Simulation summary

Compound & System & Method & Remark & log10 of the uptake selectivity for Mo(110) over SiO$_2$ (ratio of rates) at 150 °C \\
\hline
clean (110) surface of molybdenum in comparison with amorphous SiO$_2$ bearing 4.1 OH per square nanometer & initial uptake of tricarbonyl(trimethylenemethane)ruthenium after the inhibitor ethanol (100 Pa; a layer with a one-molecule gap in each cell wherever it stays), precursor at 10 Pa & transition-state theory on r2SCAN+rVV10 (no better than guessing on published processes) & this method missed its lab check on sticking probabilities; first steps on ideal surfaces, not a film's selectivity; one patch of a glass that a learned potential made; the reference surface relaxed to a lower form; the slab has a lower form; this approach missed its lab check on selectivity; uptake on Mo(110) is rough & -3.4 \\